DFT results

tungsten substituted for nickel at the (110) twin boundary in MnP-structured NiSi, segregant areal density 1.47 nm^-2 / PBEsol (remark: not checked against measurements) / segregation energy at the most favourable site relative to the corresponding bulk NiSi site, negative if bound -0.41 eV